DFT results

According to r²SCAN-L, neutral rhodium on the platinum site in intermetallic RuRhPtAl<sub>3</sub> (Amm2, No. 38) (24-atom supercell, elemental reference states) (remark: doubtful: it includes the strain energy of another functional's geometry) has a defect formation enthalpy ΔH<sub>f</sub> of -0.27 eV.
At the hybrid DFT (HSE06) level, the (101) surface of Co2TlSe2 (I4/mmm) (10.9 Å film) (remark: doubtful) shows a WF of 4.95 eV.
According to HSEsol, CuO<sub>7</sub>P<sub>2</sub>Zn (C2, No. 5) has a computed HOMO-LUMO energy gap ΔE<sub>HL</sub> of 3.373 eV and a largest local magnetic moment (spin contribution) of 0.805 μ_B.
According to PET-MAD-S 1.6 (machine-learned potential), gallium substituting for germanium (site 3 of 3) in Ca<sub>5</sub>Ge<sub>3</sub>O (Fmmm, No. 69) (1 of 12 replaced) has a ΔE<sub>sub</sub> of 0.39 eV.
According to r²SCAN-L, zinc substituting for aluminum in intermetallic TiMo<sub>5</sub>Al<sub>2</sub> (R-3m, No. 166) (1 of 8 replaced) has a density of states N(E) averaged over approximately E<sub>F</sub> ± 0.4 eV of 1.136 states/eV per atom.
According to DFT (PBEsol), the strontium platinum oxide SrPtO<sub>3</sub> (R-3, No. 148) has a formation enthalpy of -1.52 eV/atom.
At the DFT (LDA) level, the (100) surface plane of copper iron tin sulfide Cu<sub>2</sub>FeSnS<sub>4</sub> (I-42m, No. 121) (thickness t = 13.5 Å) (remark: not the ground state) shows a WF of 5.29 eV.
At the DFT (r2SCAN) level, Ba<sub>2</sub>HN (P-3m1, No. 164) shows a Hill shear modulus of 18.37 GPa, a VRH-averaged elastic modulus E of 46.60 GPa, an elastic stiffness c11 of 69.26 GPa, an elastic stiffness c12 of 37.05 GPa, an elastic stiffness c13 of 7.60 GPa and an elastic stiffness c33 of 64.60 GPa.